First-principles data

[r²SCAN] orthorhombic WB2 (tungsten diboride) [Pmmn]: stiffness matrix element C11 = 580 GPa, stiffness matrix element C12 = 214 GPa, stiffness matrix element C13 = 78.9 GPa, stiffness matrix element C22 = 538 GPa, stiffness matrix element C23 = 159 GPa, stiffness matrix element C33 = 897 GPa
[r²SCAN] orthorhombic Pd2Lu7Te2 [Imm2]: stiffness matrix element C44 = 29.8 GPa, stiffness matrix element C55 = 36.9 GPa, stiffness matrix element C66 = 47.7 GPa
[r2SCAN+rVV10] orthorhombic AgLaSrSe3 [Cmcm] (remark: elastically unstable): stiffness matrix element C11 = 100 GPa, stiffness matrix element C12 = 33.8 GPa, stiffness matrix element C13 = 24.6 GPa, stiffness matrix element C22 = 68.3 GPa, stiffness matrix element C23 = 29.7 GPa, stiffness matrix element C33 = 78.2 GPa
[r²SCAN] tetragonal Sn3AuPd4Sr2 [P-4m2]: stiffness matrix element C11 = 104 GPa, stiffness matrix element C12 = 58.5 GPa, stiffness matrix element C13 = 84.7 GPa, stiffness matrix element C33 = 108 GPa, stiffness matrix element C66 = 12.5 GPa
[r²SCAN] orthorhombic AlCu3Y4 [Pmm2]: stiffness matrix element C11 = 79.7 GPa, stiffness matrix element C12 = 52.4 GPa, stiffness matrix element C13 = 59.2 GPa, stiffness matrix element C22 = 110 GPa, stiffness matrix element C23 = 52.5 GPa, stiffness matrix element C33 = 94.9 GPa
[r²SCAN] tetragonal BeAg2GeSe4 [I-4]: stiffness matrix element C11 = 83.5 GPa, stiffness matrix element C12 = 51.8 GPa, stiffness matrix element C13 = 50.5 GPa, stiffness matrix element C33 = 67.0 GPa, stiffness matrix element C44 = 20.0 GPa, stiffness matrix element C66 = 30.4 GPa
[r2SCAN+U] Ca2YWO6 [P21/c]: stiffness matrix element C44 = 61.5 GPa, stiffness matrix element C55 = 60.5 GPa, stiffness matrix element C66 = 89.5 GPa, stiffness matrix element C15 = 0.2 GPa, stiffness matrix element C25 = -2.7 GPa, stiffness matrix element C35 = -1.4 GPa
[r²SCAN] trigonal IrPtBaO6 [P312]: stiffness matrix element C11 = 182 GPa, stiffness matrix element C12 = 106 GPa, stiffness matrix element C13 = 65.5 GPa, stiffness matrix element C33 = 111 GPa, stiffness matrix element C44 = 34.4 GPa, stiffness matrix element C15 = -12.4 GPa
[r2SCAN+rVV10] C16H12N2O2 [P-1]: stiffness matrix element C44 = 12.1 GPa, stiffness matrix element C55 = 12.6 GPa, stiffness matrix element C66 = 9.9 GPa, stiffness matrix element C14 = 1.0 GPa, stiffness matrix element C15 = 0.8 GPa, stiffness matrix element C16 = 2.2 GPa
[r²SCAN] tetragonal Zn3Au2Rh [P4/mmm]: stiffness matrix element C11 = 185 GPa, stiffness matrix element C12 = 135 GPa, stiffness matrix element C13 = 134 GPa, stiffness matrix element C33 = 169 GPa, stiffness matrix element C44 = 57.1 GPa, stiffness matrix element C66 = 67.3 GPa
[r²SCAN] RuAsO4 [I41md]: stiffness matrix element C11 = 482 GPa, stiffness matrix element C12 = 17.4 GPa, stiffness matrix element C13 = 126 GPa, stiffness matrix element C33 = 572 GPa, stiffness matrix element C44 = 118 GPa, stiffness matrix element C66 = 31.1 GPa
[r²SCAN] tetragonal Ru2YLaSi2 [P4mm]: stiffness matrix element C11 = 205 GPa, stiffness matrix element C12 = 70.2 GPa, stiffness matrix element C13 = 52.6 GPa, stiffness matrix element C33 = 88.7 GPa, stiffness matrix element C44 = 34.4 GPa, stiffness matrix element C66 = 104 GPa